First-principles data

We ran HSE06 on an O vacancy near the interface of SiO2 on the polar faces of 4H-SiC (1.7 Å into the amorphous SiO2 from interface 2, the C face, (000-1), of 4H-SiC against SiO2, at a site bonded to 2 Si) (remark: one site in one model; this method missed its lab check) and found that its defect level (0/-1) above E<sub>V</sub> of a-SiO<sub>2</sub> is 4.76 eV and its thermodynamic transition level (0/-1), energy below the conduction band minimum of amorphous SiO<sub>2</sub> is 2.71 eV.

When an O atom (neighbours Ga at 1.89 Å (which has 4 O), Zn at 2.17 Å (4 O), In at 2.18 Å (5 O), In at 2.32 Å (5 O); 2.42 Å from the defect) at an O vacancy (charge +2; the missing O was bonded to 2 In, 1 Ga and 1 Zn; nearest metals Zn at 1.9 Å, In at 2.3 Å, In at 2.5 Å, Ga at 2.5 Å and Ga at 3.6 Å) in amorphous In-Ga-Zn-O (In:Ga:Zn = 10:1:1) (convolved with a 1 eV broadening function, energies calibrated on the observed peak of ZnO) is calculated with r²SCAN with half a core hole (remark: not checked against measurements; a learned potential made the glass), the oxygen K-edge photoabsorption cross section at peak 1 of 3 is 1.12 Mb, the σ<sub>abs</sub> at O K-edge peak 2 of 3 is 1.14 Mb and the peak absorption cross section σ<sub>peak</sub> at the oxygen K edge (3rd peak out of 3) is 0.70 Mb.

When Ir(cyclo[C(CHCH3)CHCHCHCH])(cod) adsorbed on Ir(111) (cod: 1,5-cyclooctadiene) is calculated with rev-vdW-DF2, the net charge of the adsorbed species by Bader analysis is 0.10 e, the ΔWF on adsorption, 1.61 nm² per adsorbate is -1.39 eV and the highest harmonic vibrational frequency of the adsorbate is 3057 1/cm.

We ran LDA on ZrO<sub>2</sub>:Y (Pca2₁, Y on 12.5% of cation sites, 3.12% of O sites vacant for charge balance), dopants filling adjacent (010) cation planes in turn (0 GPa, relaxed Zr<sub>28</sub>Y<sub>4</sub>O<sub>62</sub> supercell, single domain, 1-axis on the long axis, 3-axis on the polarization vector as defined from cubic fluorite) (remark: not checked against measurements; the polar phase is strongly distorted; functionals disagree widely) and found that its piezoelectric tensor component e<sub>33</sub> is 1.37 C/m².

When the reaction O-H* + Ru(EtCp)2 → O-Ru(EtCp)* + EtCpH (Ru(EtCp)2 = bis(ethylcyclopentadienyl)ruthenium) at a full inhibitor layer of aniline (bound by aniline + OH* → C6H6N* + H2O; 4.2 per nm²) on amorphous HfO<sub>2</sub> with 6.7 OH/nm² (lateral cell area 1.19 nm², under 10 Pa of gas) is calculated with transition-state theory on optB88-vdW//r²SCAN+rVV10 (remark: not checked against measurements; from a constrained structure, not a true saddle; one patch of a glass that a learned potential made; the final products' energy is unknown; with estimated vibrations), the log10(r<sub>net</sub> / s⁻¹) per site at 150 °C, competing reactions neglected is -53.7, the log10(r<sub>net</sub> / s⁻¹) per site at 250 °C, competing reactions neglected is -43.8 and the log10(r<sub>net</sub> / s⁻¹) per site at 350 °C, competing reactions neglected is -37.0.

When Ge–Ge bond scission in Ge(SiH<sub>3</sub>)<sub>2</sub>(OH)-GeH<sub>3</sub> (SiGe cluster model) by aqueous F⁻ (3 extra explicit H2O, [etchant] = 1 M, direct route, no adduct) is calculated with ωB97M-V/SMD//B3LYP-D4 (remark: this method missed its lab check; ωB97M-V's barriers for Ge and SiGe are far above those from measured etch rates), the Gibbs free energy of activation ΔG‡ at 25 °C for the greatest climb from the reactants or any previously reached minimum is 131.3 kJ/mol, the lg(k/s⁻¹) per bond from Eyring theory at 25 °C and c(etchant) = 1 mol/L is -10.2 and the log10 k<sub>Eyring</sub> (second order, per bond, k in L mol⁻¹ s⁻¹, dilute limit, 25 °C) is -10.2.

When wz-AlN with Hf and compensating vacancies on 6.25% and 2.08% of the cation lattice sites, respectively ((0001) film, +3% biaxial strain, one Al<sub>44</sub>Hf<sub>3</sub>N<sub>48</sub> SQS) is calculated with r²SCAN+rVV10, the mean net Bader charge of Al is 2.50 e, the mean net Bader charge of Hf is 2.36 e and the mean net Bader charge of N is -2.43 e.

We ran PBEsol + Boltzmann transport with a constant mean free path on Ta<sub>2</sub>Si (I4/mcm, No. 140) (r2SCAN lattice parameters and atomic positions) (remark: not checked against measurements) and found that its transverse Lorentz-force magnetoresistance Δρ/ρ (mean over three axes, B × MFP = 100 T nm) is 3.0 %, its transverse Lorentz-force magnetoresistance Δρ/ρ (mean over three axes, B × MFP = 1000 T nm) is 68 %, its three-axis-averaged longitudinal orbital magnetoresistance at Bλ = 100 T·nm is 1.6 % and its three-axis-averaged longitudinal orbital magnetoresistance at Bλ = 1000 T·nm is 27 %.

We ran binary-encounter-Bethe (BEB) theory on Hartree-Fock orbitals with an ωB97M-V threshold on gaseous HiPr-fmd (name: N,N'-diisopropylformamidine) (remark: not checked against measurements) and found that its total electron-impact ionization cross section at 10 eV is 0.313 Å², its total electron-impact ionization cross section at 12 eV is 0.781 Å², its total electron-impact ionization cross section at 15 eV is 2.39 Å², its total electron-impact ionization cross section at 20 eV is 6.98 Å², its total electron-impact ionization cross section at 30 eV is 14.2 Å² and its total electron-impact ionization cross section at 50 eV is 20.5 Å².

We ran r²SCAN-D4//ωB97X-D3(BJ) on the gas-phase dissociation SiF3(OtBu) → SiF3 + OtBu (remark: not checked against measurements) and found that its bond dissociation energy at 0 K is 5.19 eV.

When the band of the antisymmetric C-H stretch of CH3 bonded to O (4 modes per cell) at the reacting site after the step O-H* + Si(nPr)(OMe)3 → O-Si(nPr)(OMe)2* + MeOH on SiO<sub>2</sub>(101) (α-cristobalite, 4.9 single silanols/nm²) (1.6 nm² surface cell) is calculated with r²SCAN+rVV10 (remark: not checked against measurements; the product may have lower forms), the infrared band strength per cell for out-of-plane polarisation is 18 km/mol.

When the gas-phase reaction Ta(NEt)Et3 → Ta(NEt)HEt2 + C2H4 is calculated with PBE0-D3(BJ)//ωB97M-V (remark: not checked against measurements; the saddle lies below the separated products), the H<sub>TS</sub> − H<sub>reactants</sub> at 298 K, single step is 121.6 kJ/mol.

When the gas-phase reaction SnMeCl3 → SnMeCl2 + Cl is calculated with PBE0-D3(BJ), the reaction enthalpy for bond cleavage at 298 K is 364.1 kJ/mol and the reaction entropy ΔS<sub>r</sub> (298 K, 1 bar) is 146 J/(mol K).

When a free-standing (110) film of 7 cation layers cut from tetragonal (P42/nmc) Hf0.5Zr0.5O2 (indexed on a 3.6 × 3.6 × 5.2 Å cell, Hf and Zr in alternate planes, bare) is calculated with r²SCAN on r²SCAN+rVV10 geometries (remark: not checked against measurements), the bulk energy of the parent phase with respect to monoclinic P21/c bulk is 114.1 meV per cation.

When an O vacancy holding one H (charge 0; as H on metal; the missing O was bonded to 2 Ga and 1 Zn; nearest metals Zn at 1.9 Å, Ga at 1.9 Å, Ga at 2.3 Å, Zn at 3.3 Å and Ga at 3.3 Å) in amorphous gallium-zinc oxide (1:1 Ga:Zn) is calculated with r2SCAN (remark: not checked against measurements; a learned potential made the glass; this form is never the stable one in HSE06), the square root of the second central moment of the full EPR spectrum due to In, Ga and H hyperfine interactions is 45.1 mT, the standard deviation σ of the entire In, Ga and H hyperfine pattern in ESR after removing the nucleus with the largest contribution is 19.9 mT and the participation ratio (PR) of the spin density as a fraction of a roughly 160-atom cell is 0.053.

We ran r2SCAN on a Ga atom (neighbours O at 1.87, 1.88, 1.89, 1.94 and 2.11 Å; nearest metal Ga at 2.92 Å; 3.05 Å from the defect) at interstitial H (charge 0; as H on metal; nearest metals Ga at 1.7 Å, Ga at 2.7 Å, In at 2.9 Å, Ga at 3.0 Å and Ga at 3.1 Å) in amorphous In-Ga-Zn oxide (In:Ga:Zn = 1:2:1) (remark: a learned potential made the glass; this method's Ga and In couplings were 30 to 70% too small in two measured radicals; the isotropic part lacks core polarization; this form is never the stable one in HSE06) and found that its a<sub>iso</sub> for ⁶⁹Ga is -8.4 MHz, its ⁶⁹Ga hyperfine tensor eigenvalue closest to zero is -7.1 MHz, its principal value of A(⁶⁹Ga) with the second-largest magnitude is -8.9 MHz and its largest-magnitude principal value of the ⁶⁹Ga hyperfine tensor is -9.3 MHz.